DFT results

a calculation of effective masses (r2SCAN on HSE06's structure, without spin-orbit coupling) run on O6SbSr2Tl (space group #146) finished: mean hole effective mass m_h* = 10.84 m₀, electron DOS mass = 0.42 m₀, electron effective mass in the lightest direction = 0.39 m₀, electron effective mass in the heaviest direction = 0.54 m₀, energy of the next band above the CBM at the same k-point, relative to the CBM = 3.47 eV, density of states effective mass of holes m_dh = 27.92 m₀
r2SCAN+rVV10, averaged at 300 K run on TaNbO4Br2 (space group P21/m) finished: mean hole effective mass m_h* = 1.94 m₀